Simulation summary

Within GGA-PBEsol, H diffusion along the Σ13 (31-40)[0001] symmetric tilt grain boundary in hcp Ru (remark: the same calculation in r2SCAN missed its lab check) is found to have an activation energy for diffusion along [0001] (including any defect formation energy) of 0.24 eV, an activation energy for diffusion along [5-720] (including any defect formation energy) of 0.86 eV, an activation energy in the easiest direction minus the bulk value of -0.35 eV and a ΔQ + E_seg for the direction of lowest activation energy, with ΔQ = Qgb − Q_bulk of -0.56 eV.